First-principles data

formula; space group; system; theory; remark; surface energy σ [J/m2]
MnFeAl; P4/nmm; (100) face, 7.0-Å-thick slab; rev-vdW-DF2; doubtful: it includes the strain energy of another functional's geometry; 2.7
Sc2Te3; P21/m; (010) surface, 6.1 Å film; SevenNet-l3i5 (machine-learned potential); -; 0.6
half-Heusler VRuSb; -; (110) face, 12.7-Å-thick slab; r²SCAN; -; 1.8
scheelite-type yttrium orthovanadate; -; (101) face, 4.6-Å-thick slab; AM05; doubtful: it includes the strain energy of another functional's geometry; 0.7
EuPdGe3; I4mm; (100) face, 4.4-Å-thick slab; HISS; doubtful: it includes the strain energy of another functional's geometry; 0.8
CaSc4Zn5; P4/mmm; (101) surface, 6.6 Å film; HSE; doubtful: it includes the strain energy of another functional's geometry; 1.4
IrGe; Pnma; (100) face, 5.6-Å-thick slab; SOGGA; doubtful: it includes the strain energy of another functional's geometry; 2.5
Nb2Pt; I4/mcm; (101) face, 10.0-Å-thick slab; GGA-PBEsol; -; 2.6
WPt3Ni; C2/c; (010) face, 13.7-Å-thick slab; SevenNet-0 (machine-learned potential); -; 1.8
MgZnS2; I-42d; (110) surface, 9.8 Å film; TM; doubtful: it includes the strain energy of another functional's geometry; 0.6
Co2Pd3Ni4; C2/m; (001) face, 16.5-Å-thick slab; GGA-PBEsol; -; 2.3
Hf4IrAu; P4/mmm; (110) face, 4.6-Å-thick slab; SevenNet-0 (machine-learned potential); doubtful: this method may have relaxed the cell to another structure than the given one; 1.5
AuAl; P4/nmm; (001) face, 10.5-Å-thick slab; HSE; doubtful: it includes the strain energy of another functional's geometry; 0.9
Nb2FePd; P4/mmm; (110) face, 4.0-Å-thick slab; HISS; doubtful: it includes the strain energy of another functional's geometry; 2.4
Au2SnBi; Pmmn; (100) surface, 4.4 Å film; HISS+SOC; doubtful: it includes the strain energy of another functional's geometry; 0.6
HfZr5N5; C2/m; (100) face, 14.5-Å-thick slab; r2SCAN+SOC; -; 2.9
Ruddlesden-Popper Sr3Fe2O6; -; (101) face, 3.7-Å-thick slab; SevenNet-0 (machine-learned potential); not the ground state; 0.7
Rh2Cu2Zn3; R-3m; (0001) face, 6.0-Å-thick slab; r²SCAN; -; 1.6
Sc4ZrCu5; P4/mmm; (101) face, 12.6-Å-thick slab; MACE-MPA-0 (machine-learned potential); -; 1.5
LaYGeSe; R3m; (11-20) face, 6.3-Å-thick slab; r²SCAN; -; 1.3
TaRh2; I41/amd; (001) face, 17.9-Å-thick slab; r²SCAN; -; 2.8
Heusler TiNi2Ga; Fm-3m; (110) face, 4.1-Å-thick slab; GGA-PBEsol; -; 2.0
Hf2Zr3C2N3; I4/mmm; (110) face, 4.6-Å-thick slab; HSE; doubtful: it includes the strain energy of another functional's geometry; 1.8
Y2RhAl4Ge2; I4/mmm; (001) face, 9.8-Å-thick slab; HISS; doubtful: it includes the strain energy of another functional's geometry; 1.0